Calculated properties

| crystal | space group | system | method | remark | result |
|---|---|---|---|---|---|
| zinc-blende BN | - | under uniaxial strain of +2.4% in the [001] direction | PET-OMAD-S (machine-learned potential) | - | lowest q = 0 optical phonon frequency ν<sub>opt</sub> (minus sign if imaginary) 1003 cm^-1 |
| trigonal CdZn<sub>2</sub>Se<sub>3</sub> | P3m1, No. 156 | external pressure of 1.5 GPa | HISS | - | lowest q = 0 optical phonon frequency ν<sub>opt</sub> (minus sign if imaginary) 39.25 cm^-1 |
| orthorhombic Al<sub>5</sub>P<sub>2</sub>As<sub>2</sub>Sb | Imm2, No. 44 | external pressure of 4 GPa | DFT (r2SCAN) | - | lowest q = 0 optical phonon frequency ν<sub>opt</sub> (minus sign if imaginary) 61.46 cm^-1; direction-averaged lattice contribution to the thermal conductivity at 300 K 33.17 W/m-K; mean κ<sub>lat</sub> of the monoisotopic crystal at T = 300 K 33.45 W/m-K |
| tetragonal CaMg<sub>2</sub>Ag<sub>3</sub> | P4/mmm, No. 123 | - | MACE-MPA-0 (machine-learned potential) | - | lowest q = 0 optical phonon frequency ν<sub>opt</sub> (minus sign if imaginary) 62.87 cm^-1 |
| hexagonal ZrPd<sub>3</sub>Si<sub>2</sub> | P6/mmm, No. 191 | - | PET-OMat-S (machine-learned potential) | - | lowest q = 0 optical phonon frequency ν<sub>opt</sub> (minus sign if imaginary) -44.93 cm^-1 |
| Fr2NaScBr2Cl4 | I4/mmm | - | DFT (r2SCAN) | - | lowest q = 0 optical phonon frequency ν<sub>opt</sub> (minus sign if imaginary) 28.75 cm^-1; average ε<sub>∞</sub> 2.960; zero-frequency electronic refractive index (directional average) 1.720; Δn (n<sub>e</sub> − n<sub>o</sub>) 0.017 |
| rhombohedral TaNbCo<sub>3</sub>Ag | R3m, No. 160 | at the lattice parameters of TaNbCo<sub>3</sub>Cu | DFT (r2SCAN) | - | lowest q = 0 optical phonon frequency ν<sub>opt</sub> (minus sign if imaginary) -106.9 cm^-1 |
| cubic RuRh<sub>2</sub>In | Fm-3m, No. 225 | - | hybrid DFT (HSE06) | - | lowest q = 0 optical phonon frequency ν<sub>opt</sub> (minus sign if imaginary) 157.9 cm^-1 |
| HgZn3SSe3 | Cm | - | DFT (PBEsol) | - | lowest q = 0 optical phonon frequency ν<sub>opt</sub> (minus sign if imaginary) 28.41 cm^-1 |
| rhombohedral Sr<sub>3</sub>Bi<sub>2</sub>Se<sub>6</sub> | R-3m, No. 166 | - | MACE-MPA-0+D3(BJ) (machine-learned potential) | - | lowest q = 0 optical phonon frequency ν<sub>opt</sub> (minus sign if imaginary) 26.48 cm^-1 |
| trigonal Sc<sub>3</sub>N<sub>2</sub> | P-3m1, No. 164 | +0.5% isotropic strain within the (0001) plane | hybrid DFT (HSE06) | - | lowest q = 0 optical phonon frequency ν<sub>opt</sub> (minus sign if imaginary) 153.3 cm^-1 |
| rhombohedral Mg<sub>6</sub>CdO<sub>7</sub> | R-3m, No. 166 | - | PET-MAD-S 1.6 (machine-learned potential) | - | lowest q = 0 optical phonon frequency ν<sub>opt</sub> (minus sign if imaginary) 81.03 cm^-1; direction-averaged lattice contribution to the thermal conductivity at 300 K 12.19 W/m-K; κ<sub>lat</sub> ⊥ c at 300 K 16.34 W/m-K; lattice thermal conductivity in the c direction at 300 K 3.893 W/m-K; mean κ<sub>lat</sub> of the monoisotopic crystal at T = 300 K 12.93 W/m-K |
| orthorhombic Cd<sub>5</sub>Se<sub>3</sub>Te<sub>2</sub> | Imm2, No. 44 | +0.8% isotropic strain within the (010) plane | bond-order (force field) | - | lowest q = 0 optical phonon frequency ν<sub>opt</sub> (minus sign if imaginary) 44.39 cm^-1 |
| rhombohedral CdCN<sub>2</sub> | R-3m, No. 166 | under uniaxial strain of +0.75% in the [1-100] direction | DFT (PBEsol) | - | lowest q = 0 optical phonon frequency ν<sub>opt</sub> (minus sign if imaginary) 189.5 cm^-1; direction-averaged lattice contribution to the thermal conductivity at 300 K 6.078 W/m-K; κ<sub>lat</sub> ⊥ c at 300 K 5.425 W/m-K; mean κ<sub>lat</sub> of the monoisotopic crystal at T = 300 K 6.123 W/m-K |
| rhombohedral Na<sub>4</sub>BaSb<sub>2</sub> | R-3m, No. 166 | at the lattice parameters of Na<sub>4</sub>BaAs<sub>2</sub> | hybrid DFT (HSE06) | - | lowest q = 0 optical phonon frequency ν<sub>opt</sub> (minus sign if imaginary) 49.34 cm^-1 |
| monoclinic AuGaSeTe | Cc, No. 9 | - | DFT (PBEsol) | - | lowest q = 0 optical phonon frequency ν<sub>opt</sub> (minus sign if imaginary) 12.28 cm^-1 |
| PbGe2Si2 | Imm2 | - | PET-OMAD-S (machine-learned potential) | - | lowest q = 0 optical phonon frequency ν<sub>opt</sub> (minus sign if imaginary) 31.77 cm^-1 |
| trigonal CsZnBiF<sub>6</sub> | P312, No. 149 | -1.5% isotropic strain within the (10-10) plane | r²SCAN+D4 | - | lowest q = 0 optical phonon frequency ν<sub>opt</sub> (minus sign if imaginary) -62.88 cm^-1; average ε<sub>∞</sub> 2.239; zero-frequency electronic refractive index (directional average) 1.496 |
| La2GaAl2Ge | P-6m2 | +0.5% biaxial strain in the (0001) plane | hybrid DFT (HSE06) | - | lowest q = 0 optical phonon frequency ν<sub>opt</sub> (minus sign if imaginary) 37.74 cm^-1 |
| Y2Co2In | Immm | - | DFT (PBEsol) | - | lowest q = 0 optical phonon frequency ν<sub>opt</sub> (minus sign if imaginary) 117.2 cm^-1 |
| trigonal Sn<sub>3</sub>S<sub>2</sub>Se<sub>4</sub> | P-3m1, No. 164 | +4.5% isotropic strain within the (0001) plane | PET-OMAD-S+D3(BJ) (machine-learned potential) | doubtful: it relaxed to a cell whose proportions differ from the given one's by over 8% | lowest q = 0 optical phonon frequency ν<sub>opt</sub> (minus sign if imaginary) 36.48 cm^-1 |
| rhombohedral PtP<sub>2</sub>O<sub>2</sub> | R-3m, No. 166 | external pressure of 3 GPa | rVV10 | - | lowest q = 0 optical phonon frequency ν<sub>opt</sub> (minus sign if imaginary) 30.54 cm^-1 |
| tetragonal PbMgSSe | P-4m2, No. 115 | - | DFT (PBEsol) | - | lowest q = 0 optical phonon frequency ν<sub>opt</sub> (minus sign if imaginary) -44.87 cm^-1 |
| monoclinic InGa<sub>3</sub>N<sub>3</sub>As | Cm, No. 8 | +2% isotropic strain within the (010) plane | PET-OMat-S (machine-learned potential) | - | lowest q = 0 optical phonon frequency ν<sub>opt</sub> (minus sign if imaginary) 75.23 cm^-1 |